| Compound | Space group | Case | Functional | Mean density of states in a window of roughly ±0.2 eV centred on EF [states/eV per atom] | σ (uniaxial, tension positive) [GPa] |
|---|---|---|---|---|---|
| Cu3Al5 | Pm | +1% uniaxial strain along [100] | PBE | 0.307 | 1.212 |